Simulation summary

crystal & symmetry & case & theory & remark & result \\
\hline
bare W(110) slab & - & reaction [O]* + HfCp(NMe2)3 → NMe2* + [O]Hf(C5H5)(NMe2)2 (HfCp(NMe2)3 = (cyclopentadienyl)tris(dimethylamido)hafnium) at a full inhibitor layer of butanoic acid (bound by nPrCOOH → C4H7O* + O* + ½ H2; 4.0 per nm²), in-plane cell area 1.48 nm², pressure of the gas 10 Pa & transition-state theory on rev-vdW-DF2//r2SCAN+rVV10 & not checked against measurements; from a constrained structure, not a true saddle; with estimated vibrations & common logarithm of the forward reaction rate coefficient (per second, from the adsorbed state) at 250 °C -31.4 \\
gas-phase reaction Al(N(CH3)2)2F → Al(N(CH3)2)F + N(CH3)2 & - & - & a collision-limit estimate on PBE0-D3(BJ) with Lindemann falloff & not checked against measurements & upper-limit log10 k (k in s⁻¹) at 300 °C with 100 Pa of N2 as bath gas -12.9 \\
solid Ga(iPr-guan)3 & - & molecular crystal, P-1 symmetry, primitive-cell Z = 2, hypothetical structure with the In analogue as template & rev-vdW-DF2 & - & crystal density 1.187 g/cm^3 \\
P21/c HfO2 co-doped with 6.25% La on the cation sublattice and 3.12% F on the anion sublattice & - & relaxed lattice parameters and positions (zero stress), one Hf30La2O62F2 SQS, no configurational averaging & HSE06 on r2SCAN+rVV10 geometries & not checked against measurements & energy referenced to the polar Pca21 structure -52.2 meV per formula unit \\
TiN(111) + 1 ML O (next-layer N sites) + 1/3 ML H (on O) & - & reaction OH* + BuSH → SBu* + H2O (BuSH = butanethiol), in-plane cell area 0.93 nm² & RPBE//r2SCAN+rVV10 & not checked against measurements & ΔE_rxn (separated reactants → separated products) 0.94 eV \\
dried a-SiO2 with strained, exposed Si atoms and 1.4 free OH groups per nm² & - & C atom (in C3H5O2; bonded to 2 O and C) of reacted EtCOOH (split into C3H5O2 (on Si) and H (on O)), coverage 0.69 × 10¹⁴ cm⁻² & HSE06 ΔSCF on r2SCAN+rVV10 geometries & its lab check passed, but had no case like this; one small patch, and a learned potential made the glass; the surface is metastable, as it has a lower form; other products may be lower; less sure, as electrons probably drifted into a level that the hole pulls down & C 1s BE (vs. E_vac of the adsorbate-free surface, one-point calibration to experiment) 295.22 eV \\
gaseous MoO(acac)2 & - & name: bis(acetylacetonato)oxomolybdenum & ωB97M-V//ωB97X-D3(BJ) & not checked against measurements & VEA 0.04 eV \\
dissociation of adsorbed CH2C(O)CHO into adsorbed CH2C(O)CO and H on Cu(111) & - & - & rev-vdW-DF2 & this method missed its lab check & intrinsic activation energy of the surface step, from the adsorbed reactant 0.91 eV \\
the gas-phase ion-pair formation e⁻ + CBrI3 → CBrI2⁺ + I⁻ + e⁻ & - & - & CCSD(T)//ωB97X-D3(BJ) & not checked against measurements & thermochemical threshold at 0 K 6.21 eV \\
amorphous In-Ga-Zn oxide (In:Ga:Zn = 2:1:2) & - & In atom (bonded to 4 O; to 5 O without the defect; 2.40 Å from the defect) at an O vacancy holding one H (charge +1; as H on metal; the missing O was bonded to 1 In, 1 Ga and 1 Zn; nearest metals Ga at 1.6 Å, Zn at 2.0 Å, In at 2.4 Å, Zn at 3.5 Å and Zn at 3.7 Å) & LAK on r2SCAN geometries & such values missed their lab check, which had only other elements; a learned potential made the glass & ¹¹⁵In quadrupolar coupling constant C_Q 265 MHz \\
a-Al2O3 with a surface OH coverage of 7.2 per nm² & - & H2 adsorbed on a full inhibitor layer of methanethiol (bound by MeSH + OH* → CH3S* + H2O; 4.5 per nm²), in-plane cell area 1.11 nm² & HSE06-D3(BJ)//r2SCAN+rVV10 & r2SCAN+rVV10 missed its lab check on layers' densities and losses; one patch of a glass that a learned potential made; the slab has a lower form & adsorption energy for molecular (undissociated) adsorption, negative if favorable -0.12 eV \\
gaseous PdOCl⁺ & - & triplet, cation of: chlorooxopalladium & B2GP-PLYP-D3(BJ)//ωB97X-D3(BJ) & the singlet is spin-contaminated, so the true gap may differ much & electronic energy difference (singlet minus triplet) 0.28 eV \\
single Mo atom on free-standing ML 1H-WSe2 with one empty Se column & - & - & rev-vdW-DF2 on r2SCAN+rVV10 geometries & the same calculation in r2SCAN+rVV10 missed its lab check & maximum binding energy over all sites, relative to the free atom (positive = bound) 4.14 eV; E_TS − E_free atom for penetration through the sheet -2.08 eV; energy relative to an adatom on the pristine sheet at its deepest site -3.31 eV; energy of the penetration transition state referenced to the adatom on the pristine sheet -1.25 eV \\
Heusler Pd2HfAl & Fm-3m & - & r2SCAN & not checked against measurements; the lattice has imaginary phonons at 295 K in one or more functionals & open-sheet share of the Fermi surface area 72 %; contribution of closed electron sheets to the total Fermi surface area 13 %; contribution of closed hole sheets to the total Fermi surface area 15 % \\
amorphous In-Ga-Zn-O (In:Ga:Zn = 2:1:1) & - & O atom (bonded to 2 In and 1 Ga; 2.36 Å from the defect) at interstitial H (charge +1; as a hydroxyl; nearest metals Zn at 2.4 Å, Ga at 2.5 Å, In at 2.7 Å, Zn at 2.8 Å and Ga at 3.1 Å) & r2SCAN & such values missed their lab check; a learned potential made the glass & NQCC C_Q for ¹⁷O 5.33 MHz; η (EFG) 0.21 \\
isolated system of one neutral manganese atom and one neutral mercury atom & - & lowest electronic state found, relative to the separated-atom limit & scalar-relativistic r2SCAN & not checked against measurements & interatomic potential energy U(r) at r = 1.3 Å 50.52 eV; interatomic potential energy U(r) at r = 1.4 Å 34.36 eV; interatomic potential energy U(r) at r = 1.5 Å 23.65 eV; interatomic potential energy U(r) at r = 1.6 Å 15.82 eV; interatomic potential energy U(r) at r = 1.8 Å 7.019 eV; interatomic potential energy U(r) at r = 2 Å 3.093 eV \\
dissociation of adsorbed CH3NH into adsorbed CH3N and adsorbed H on the Si-terminated (021) surface of C49-TiSi2 (indexed with a < c < b) & - & - & harmonic transition-state theory on RPBE//rev-vdW-DF2 & - & log10 of the rate constant of the forward reaction in s⁻¹ at 200 °C 1.5; log10 of the rate constant of the forward reaction in s⁻¹ at 300 °C 3.6; log10 of the rate constant of the forward reaction in s⁻¹ at 400 °C 5.0; log10 of the backward rate constant in site⁻¹ s⁻¹ at 300 °C and unit coverages 4.2 \\
pseudomorphic Re on Ta(110) & - & - & RPBE & the same calculation in r2SCAN+rVV10 missed its lab check on wetting & film growth energy per atom for ML 1 with unstrained bulk metal as the reference (negative sign = wetting) 0.06 eV; ΔE per atom for adding monolayer 2 from unstrained bulk metal 0.63 eV; ΔE per atom for adding monolayer 3 from unstrained bulk metal 0.15 eV; change in surface energy on adding the first monolayer, relative to the bulk metal 0.13 J/m^2; cohesive energy per atom of the first monolayer on the substrate, including film–substrate bonding, vs. free atoms (positive = bound) 6.98 eV; overlayer-to-subsurface energy difference per atom, E_sub − E_surf, for the first ML capped by one substrate layer -0.35 eV \\
unmodified ruthenium (0001) & - & ordered monolayer of the carboxylic acid C12H24O2 (R-COOH → RCOO* + ½ H2, R = undecyl), packing density 3.97 molecules/nm², 1 per supercell & BEEF-vdW on rev-vdW-DF2 geometries & this kind of calculation missed its lab check; such changes were mostly too negative & work function shift ΔΦ on coating -1.34 eV \\
gaseous S(OMe)2 & - & name: dimethoxosulfur & ωB97M-V without VV10//ωB97X-D3(BJ) & - & electric dipole moment 1.23 D \\
rs-Al0.67Sc0.33N with 6.25% Si and 2.08% charge-compensating vacancies on the cation sites & - & relaxed lattice parameters and positions (zero stress), one Al28Sc16Si3N48 SQS, no configurational averaging & PBEsol & not checked against measurements & a-axis lattice constant 4.203 Å \\
C_3≡Si• defect near the interface of SiO2 on the polar faces of 4H-SiC & - & 0.8 Å into the 4H-SiC from interface 1, the Si face, (0001), of 4H-SiC against SiO2, total charge 0, reaction: Si• + HCl → Si-Cl + H & r2SCAN+rVV10 & one path at one site in one model; the released atom ends up bonded, not free; the reactants have a lower arrangement; not checked against measurements & E_a (forward) 1.34 eV; reaction energy -1.06 eV \\
gas-phase reaction Zr(NMe2)3(OH) → Zr(NMe2)2(OH) + NMe2 & - & - & CCSD(T)//PBE0-D3(BJ) & not checked against measurements & BDE at 298 K 369.0 kJ mol⁻¹ \\
the gas-phase reaction Zr(MeCp)2Me(OMe) + NH3 → Zr(MeCp)Me(NH2)(OMe) + MeCpH & - & - & PBE0-D3(BJ) & not checked against measurements & reaction enthalpy at 298 K 87.1 kJ mol⁻¹; reaction entropy at a temperature of 298 K and a pressure of 1 bar 63 J/(mol K) \\
beta-Ga2O3 & C2/m & vacancy of Ga, charge +1, spin 1, on the Ga site with 4 O at a mean 1.84 Å, about C1 symmetry, nucleus: Ga with 6 O at 1.91 to 2.08 Å, 1.99 Å from the atom with the most spin & DD-PBE0 on HSE06 geometries & a lower, rearranged state exists; the state is in doubt; the isotropic part lacks core polarization & A_iso(⁶⁹Ga) -39.0 MHz; b(⁶⁹Ga) (axial hf term, A∥ = a + 2b) -0.41 MHz \\
a free-standing (-101) film of 8 cation layers cut from monoclinic (P21/c) ZrO2 & - & with 1 × (O replaced by NH) on each face per 35 Å² cell & one-shot HSE06 on r2SCAN+rVV10 orbitals and geometries & not checked against measurements; sensitive to the arrangement of H & ΔIP vs. bare film (bulk VBM reference, mean of both surfaces) -0.35 eV \\
the aqueous equilibrium [Ru(H2PO4)(H2O)5]²⁺ ⇌ [Ru(HPO4)(H2O)5]⁺ + H⁺ & - & ligand, in any protonation state: phosphate & PBE0-D3(BJ)/SMD//B3LYP-D4 with no outer waters and a literature proton hydration energy & the same calculation in ωB97M-V/SMD missed its lab check; the method's mean absolute error on like measurements is 4.1 log units & acidity constant pK_a at 25 °C -2.2 \\
pseudomorphic Cu/V(110) & - & - & rev-vdW-DF2 & the same calculation in r2SCAN+rVV10 missed its lab check on wetting & film growth energy per atom for ML 1 with unstrained bulk metal as the reference (negative sign = wetting) -0.28 eV; ΔE per atom for adding monolayer 2 from unstrained bulk metal -0.02 eV; ΔE per atom for adding monolayer 3 from unstrained bulk metal 0.08 eV; change in surface energy on adding the first monolayer, relative to the bulk metal -0.72 J/m^2; cohesive energy per atom of the first monolayer on the substrate, including film–substrate bonding, vs. free atoms (positive = bound) 3.88 eV; overlayer-to-subsurface energy difference per atom, E_sub − E_surf, for the first ML capped by one substrate layer 0.79 eV \\
monoclinic (P21/c) HfO2 with Te on 3.12% of the cation sites & - & stress-free, one quasi-random Hf31TeO64 cell & r2SCAN+rVV10 & - & theoretical density 10.061 g/cm^3; effective frequency of the polar phonons 341 1/cm \\
bare Si0.5Ge0.5(100), with buckled dimers (p(2×2)) & - & etch step (*Ge)2(*SiBr)GeBr → (*Ge)2GeBr2 + *Si (Br moving from its neighbour; once the site has reacted with 1 Br2), 1.22 nm² slab cell & RPBE//r2SCAN+rVV10 & not checked against measurements; one random arrangement of the alloy; other bonds change too; the product isn't quite the equation's & reaction energy 0.32 eV \\
amorphous Si3N4 with 4.3 NH2 and 4.3 NH per nm² & - & reaction N-H* + MoO2Cl2 → N-MoO2Cl* + HCl at a full inhibitor layer of benzenethiol (bound by PhSH + NH2* → C6H5S* + NH3; 3.4 per nm²), 1.16 nm² cell & r2SCAN+rVV10 & one patch of a glass that a learned potential made; the slab has a lower form & Bader partial charge on the reacting N atom in the transition-state structure -2.00 e; Bader partial charge on the reacting H atom in the transition-state structure 0.41 e; Bader partial charge on the reacting Mo atom in the transition-state structure 2.49 e; Bader partial charge on the reacting Cl atom in the transition-state structure -0.52 e \\
Mo & Im-3m & interstitial B at the 1/2⟨111⟩ 71° mixed dislocation, Burgers vector 1/2⟨111⟩, line along ⟨111⟩, glide plane (110), one defect per 8.1 Å of line & RPBE on PBEsol geometries & the same calculation in r2SCAN missed its lab check in other metals & binding energy to the dislocation (positive = attractive) 2.13 eV \\